DFT results

crystal & space group & functional & result \\
\hline
NbCo4Pt3 & P-4m2 & r²SCAN & maximum on-site magnetic moment 2.13 μB; saturation magnetisation μ_0M_s 0.73 T; absolute spin polarisation at the Fermi level 65 %; FM stabilisation energy against the most favourable competing order 22.7 meV per magnetic atom \\
VWO4 & #109 & r2SCAN+U & maximum on-site magnetic moment 1.56 μB; saturation magnetisation μ_0M_s 0.53 T; FM stabilisation energy against the most favourable competing order 8 meV per magnetic atom \\